First-principles data

compound & space group & system & theory & N(E) within ~0.2 eV of E$_{F}$ [states/eV per atom] & spin polarisation in the vicinity of the Fermi level [%] & max. atomic spin moment m$_{s}$ [μ_B] & total energy per atom referenced to zero strain [meV per atom] & uniaxial stress σ (positive in tension) [GPa] \\
\hline
trigonal Pr$_{2}$CN$_{2}$O$_{2}$ & P$\bar{3}$m1, trigonal & +0.75% uniaxial strain along [11-20] & DFT (PBEsol) & 1.694 & 100 & 1.874 & -0.226 & 0.898 \\